First-principles data

## a-InGaZnO (In:Ga:Zn = 3:1:1), In atom (bonded to 6 O; 3.24 Å from the defect) at interstitial H (charge +1; as a hydroxyl; nearest metals Ga at 2.4 Å, Zn at 2.4 Å, Zn at 2.7 Å, In at 3.0 Å and In at 3.2 Å)
LAK on r²SCAN geometries results
remark: such values missed their lab check, which had only other elements; a learned potential made the glass
quadrupole coupling C_Q of ¹¹⁵In: 228 MHz

## a-InGaZnO (In:Ga:Zn = 1:2:1), In atom (bonded to 5 O; 3.64 Å from the defect) at an O vacancy (charge +2; the missing O was bonded to 2 In and 1 Ga; nearest metals Ga at 2.4 Å, In at 2.4 Å, In at 2.4 Å, Zn at 3.0 Å and In at 3.6 Å)
HSE06 on r²SCAN geometries results
remark: such values missed their lab check, which had only other elements; a learned potential made the glass
quadrupole coupling C_Q of ¹¹⁵In: -192 MHz

## a-InGaZnO (In:Ga:Zn = 3:2:1), In atom (with a share of the trapped electrons; neighbours O at 2.13, 2.20, 2.23, 2.23 and 2.42 Å; nearest metal Ga at 3.07 Å; 1.98 Å from the defect) at an O vacancy (charge 0; the missing O was bonded to 3 In and 1 Ga; nearest metals Ga at 1.6 Å, In at 2.0 Å, In at 2.6 Å, In at 2.6 Å and In at 3.6 Å)
HSE06 on r²SCAN geometries results
remark: such values missed their lab check, which had only other elements; a learned potential made the glass
quadrupole coupling C_Q of ¹¹⁵In: 157 MHz
field-gradient asymmetry η: 0.03

## amorphous InGaO_x (In/Ga = 2/1), In atom (with a share of the trapped electrons; neighbours O at 2.09, 2.15, 2.21 and 2.22 Å; nearest metal Ga at 2.62 Å; 3.38 Å from the defect) at an O vacancy holding one H (charge -1; as H on metal; the missing O was bonded to 2 In and 1 Ga; nearest metals In at 1.9 Å, In at 2.0 Å, Ga at 2.8 Å, In at 3.4 Å and In at 3.4 Å)
HSE06 on r²SCAN geometries results
remark: such values missed their lab check, which had only other elements; a learned potential made the glass; it may ionize in a larger cell; metals trap two of the electrons, and in HSE06 such forms are almost never as stable as charge +1; includes a lasting rearrangement of the glass; the sign means little, as η is near 1
quadrupole coupling C_Q of ¹¹⁵In: 232 MHz
field-gradient asymmetry η: 0.95

## a-InGaZnO (In:Ga:Zn = 2:3:1), In atom (neighbours O at 2.05, 2.05, 2.14, 2.27 and 2.50 Å; nearest metal Ga at 3.12 Å; 2.28 Å from the defect) at an O vacancy (charge +2; the missing O was bonded to 2 In, 1 Ga and 1 Zn; nearest metals In at 2.3 Å, In at 2.6 Å, Zn at 2.7 Å, Ga at 2.7 Å and In at 3.4 Å)
HSE06 on r²SCAN geometries results
remark: such values missed their lab check, which had only other elements; a learned potential made the glass
quadrupole coupling C_Q of ¹¹⁵In: -288 MHz
field-gradient asymmetry η: 0.85

## amorphous InZnO_x (In/Zn = 5/1), In atom (bonded to 4 O and 1 H; to 5 O without the defect; 2.05 Å from the defect) at an O vacancy holding two H (charge 0; as two H on metals; the missing O was bonded to 2 In and 1 Zn; nearest metals Zn at 1.9 Å, In at 2.2 Å, In at 2.4 Å, Zn at 3.2 Å and In at 3.4 Å)
DFT (r2SCAN) results
remark: such values missed their lab check, which had only other elements; a learned potential made the glass; the structure isn't a minimum in HSE06
quadrupole coupling C_Q of ¹¹⁵In: -224 MHz
field-gradient asymmetry η: 0.47

## non-crystalline In2O3, In atom (bonded to 5 O; to 4 O without the defect; 2.84 Å from the defect) at interstitial H (charge -1; as a hydroxyl; nearest metals In at 2.7 Å, In at 2.8 Å, In at 2.9 Å, In at 3.2 Å and In at 3.7 Å)
HSE06 on r²SCAN geometries results
remark: such values missed their lab check, which had only other elements; a learned potential made the glass; metals trap two of the electrons, and in HSE06 such forms are almost never as stable as charge +1
quadrupole coupling C_Q of ¹¹⁵In: 104 MHz

## a-InGaZnO (In:Ga:Zn = 2:1:1), In atom (bonded to 6 O; 3.78 Å from the defect) at an O vacancy with one H 2.6 Å away (charge -1; as H on metal; the missing O was bonded to 3 In; the metals nearest to the vacant site are In at 1.7 Å, In at 1.8 Å, In at 2.3 Å, In at 3.1 Å and Ga at 3.4 Å)
LAK on r²SCAN geometries results
remark: such values missed their lab check, which had only other elements; a learned potential made the glass; it may ionize in a larger cell; metals trap two of the electrons, and in HSE06 such forms are almost never as stable as charge +1
quadrupole coupling C_Q of ¹¹⁵In: 108 MHz

## a-InGaZnO (In:Ga:Zn = 4:1:1), In atom (bonded to 4 O; to 5 O without the defect; 2.69 Å from the defect) at an O vacancy holding one H (charge +1; as H on metal; the missing O was bonded to 2 In, 1 Ga and 1 Zn; nearest metals Ga at 1.9 Å, In at 2.3 Å, Zn at 2.5 Å, In at 2.7 Å and In at 3.9 Å)
DFT (r2SCAN) results
remark: such values missed their lab check, which had only other elements; a learned potential made the glass
quadrupole coupling C_Q of ¹¹⁵In: 278 MHz
field-gradient asymmetry η: 0.73

## a-InGaZnO (In:Ga:Zn = 1:1:4), In atom (bonded to 5 O; 3.91 Å from the defect) at interstitial H (charge +1; as a hydroxyl; nearest metals Zn at 2.4 Å, Zn at 2.4 Å, Zn at 2.4 Å, Zn at 2.6 Å and In at 2.7 Å)
LAK on r²SCAN geometries results
remark: such values missed their lab check, which had only other elements; a learned potential made the glass; includes a lasting rearrangement of the glass
quadrupole coupling C_Q of ¹¹⁵In: -179 MHz

## a-InGaZnO (In:Ga:Zn = 2:1:2), In atom (bonded to 5 O at 2.09 to 2.26 Å), pristine, quenched model 7
LAK on r²SCAN geometries results
remark: such values missed their lab check, which had only other elements; a learned potential made the glass
quadrupole coupling C_Q of ¹¹⁵In: 137 MHz

## amorphous In-Ga oxide (In:Ga = 1:5), In atom (bonded to 5 O; to 4 O without the defect; 3.05 Å from the defect) at an O vacancy (charge +2; the missing O was bonded to 1 In and 2 Ga; nearest metals Ga at 2.4 Å, Ga at 2.6 Å, In at 2.6 Å, In at 3.0 Å and Ga at 3.1 Å)
LAK on r²SCAN geometries results
remark: such values missed their lab check, which had only other elements; a learned potential made the glass; includes a lasting rearrangement of the glass
quadrupole coupling C_Q of ¹¹⁵In: -305 MHz

## a-InGaZnO (In:Ga:Zn = 5:1:6), In atom (bonded to 5 O; 3.78 Å from the defect) at an O vacancy holding one H (charge -1; as H on metal; the missing O was bonded to 4 Zn; nearest metals Zn at 1.8 Å, Zn at 1.9 Å, Zn at 2.1 Å, Zn at 2.1 Å and Ga at 3.5 Å)
DFT (r2SCAN) results
remark: such values missed their lab check, which had only other elements; a learned potential made the glass; it may ionize in a larger cell; metals trap two of the electrons, and in HSE06 such forms are almost never as stable as charge +1
quadrupole coupling C_Q of ¹¹⁵In: -239 MHz
field-gradient asymmetry η: 0.56

## a-InGaZnO (In:Ga:Zn = 10:1:1), In atom (neighbours O at 1.99, 2.05, 2.06 and 2.07 Å; nearest metal Zn at 3.15 Å; 2.17 Å from the defect) at an O vacancy (charge +2; the missing O was bonded to 4 In; nearest metals In at 2.0 Å, In at 2.2 Å, In at 2.3 Å, In at 2.3 Å and Ga at 3.4 Å)
HSE06 on r²SCAN geometries results
remark: such values missed their lab check, which had only other elements; a learned potential made the glass
quadrupole coupling C_Q of ¹¹⁵In: -303 MHz
field-gradient asymmetry η: 0.65

## amorphous In-Ga-Zn oxide (In:Ga:Zn = 1:3:6), In atom (bonded to 5 O; 3.53 Å from the defect) at an O vacancy holding two H (charge 0; as two H on metals; the missing O was bonded to 4 Zn; nearest metals Zn at 1.8 Å, Zn at 2.1 Å, Zn at 2.4 Å, Zn at 2.8 Å and Ga at 3.4 Å)
LAK on r²SCAN geometries results
remark: such values missed their lab check, which had only other elements; a learned potential made the glass; the sign means little, as η is near 1
quadrupole coupling C_Q of ¹¹⁵In: -180 MHz

## amorphous InGaO_x (In/Ga = 1/1), In atom (bonded to 6 O at 2.12 to 2.33 Å), pristine, quenched model 6
r²SCAN with semicore states results
remark: such values missed their lab check, which had only other elements; a learned potential made the glass; the sign means little, as η is near 1
quadrupole coupling C_Q of ¹¹⁵In: 165 MHz